Calculated properties

Sc4BCl6 (space group Pbam)
functional: r²SCAN
average phonon frequency: 227 cm-1
Debye temperature θD from the average phonon frequency: 435 K
largest gap in the phonon spectrum: 86 cm-1
vibrational energy at 0 K: 42.1 meV atom⁻¹
gravimetric heat capacity at constant volume (298 K): 0.607 J/g·K